Compound; System; Theory; ²⁷Al CQ [MHz]; Site spin magnetisation (Voronoi-cell integration) [electrons]
sapphire (Al2O3); nitrogen–gallium complex (N_O–Ga_Al), charge 0, spin 1/2, about C1 symmetry, nucleus: Al with 5 O at 1.84 to 2.02 Å and 1 N at 2.03 Å, 2.03 Å from the atom with the most spin; PBEsol on HSE06 geometries; -3.02; 0.011
wurtzite AlN; titanium substituting for aluminum, charge 0, spin 1/2, about Cs symmetry, nucleus: Al with 4 N at 1.86 to 1.90 Å, 3.17 Å from the atom with the most spin, mean of 2 alike; DD-PBE0 on HSE06 geometries; 2.02; 0.005